r2SCAN gives the (110) surface of LiSi2N3 [Cmc21] a γ_surf of 1.86 J/m^2.
r2SCAN gives the (20-21) surface of Ti2InC [P63/mmc] a γ_surf of 1.97 J/m^2.
rev-vdW-DF2 gives the (0001) surface of ikunolite (Bi4S3) [R-3m] a γ_surf of 0.20 J/m^2.
r2SCAN+rVV10 gives the (101) surface of La2NiSb [Pnma] a γ_surf of 0.98 J/m^2.
r2SCAN predicts that a (011)-oriented surface of Sn4OF6 [P212121] has a γ_surf of 0.18 J/m^2.
r2SCAN gives a (170)-oriented surface of MgPtAl2 [Cmcm] a γ_surf of 1.23 J/m^2.
r2SCAN predicts that a (331)-oriented surface of Heusler MgNi2In (spin-unpolarized) has a γ_surf of 1.40 J/m^2.
r2SCAN gives a (110)-oriented surface of AgMgGaTe3 [I-42d] a γ_surf of 0.31 J/m^2.
r2SCAN+rVV10 gives the (31-1) surface of MnSnI4 [C2/m] (remark: perhaps lowered by a distortion) a γ_surf of 0.23 J/m^2.
r2SCAN predicts that a (103)-oriented surface of NaNi4As3 [P4/mmm] (spin-unpolarized) has a γ_surf of 0.55 J/m^2.
r2SCAN+rVV10 predicts that a (100)-oriented surface of Sc2GeS [I41/amd] has a γ_surf of 0.95 J/m^2.
r2SCAN predicts that a (210)-oriented surface of Mg3GaN [Pm-3m] has a γ_surf of 1.16 J/m^2.
r2SCAN predicts that the (111) surface of Bi2WO6 [Pca21] has a γ_surf of 0.67 J/m^2.
r2SCAN+rVV10 predicts that a (130)-oriented surface of Ag2S (silver(I) sulfide) [Cmcm] has a γ_surf of 0.65 J/m^2.
r2SCAN predicts that a (11-1)-oriented surface of double perovskite Ca2AlTaO6 has a γ_surf of 1.48 J/m^2.
r2SCAN predicts that the (11-1) surface of Ca5Si2N6 [C2/c] has a γ_surf of 1.12 J/m^2.
r2SCAN predicts that a (401)-oriented surface of BaBi2O4 [C2/m] has a γ_surf of 0.15 J/m^2.
r2SCAN predicts that a (101)-oriented surface of CeRuRh [Imma] has a γ_surf of 1.57 J/m^2.
r2SCAN predicts that the (211) surface of V3Zn3N [Fd-3m] has a γ_surf of 2.03 J/m^2.
r2SCAN predicts that the (100) surface of GdPd3 [Pm-3m] has a γ_surf of 1.65 J/m^2.
r2SCAN+rVV10 gives the (001) surface of MgHgZn2S4 [I-42m] a γ_surf of 0.82 J/m^2.
r2SCAN+rVV10 predicts that the (102) surface of MgSiAsP [I212121] has a γ_surf of 0.95 J/m^2.
r2SCAN predicts that a (010)-oriented surface of Ag16Cd8GeSi7S32 [Cm] (remark: perhaps lowered by a distortion) has a γ_surf of 0.53 J/m^2.
r2SCAN gives a (201)-oriented surface of FeCoGe4 [Cmmm] a γ_surf of 1.17 J/m^2.
r2SCAN gives a (001)-oriented surface of RhSnS [Pbca] a γ_surf of 1.04 J/m^2.
r2SCAN+rVV10 gives a (011)-oriented surface of Sm2Cd3Sn3 [Pmmm] a γ_surf of 1.02 J/m^2.
r2SCAN+rVV10 gives a (11-20)-oriented surface of Cd3GaSbTe3 [R3m] a γ_surf of 0.38 J/m^2.
r2SCAN+rVV10 predicts that a (102)-oriented surface of BaZnAsF [P4/nmm] has a γ_surf of 0.63 J/m^2.
r2SCAN predicts that the (111) surface of Ni23B6 [Fm-3m] has a γ_surf of 2.28 J/m^2.
r2SCAN+rVV10 gives a (001)-oriented surface of BaS3 (barium trisulfide) [P-421m] a γ_surf of 0.56 J/m^2.
r2SCAN+rVV10 predicts that a (1-10)-oriented surface of Hg7In32TcSe24 [P1] (remark: perhaps lowered by a distortion) has a γ_surf of 0.44 J/m^2.
r2SCAN gives a (110)-oriented surface of MgCuSn [F-43m] a γ_surf of 1.00 J/m^2.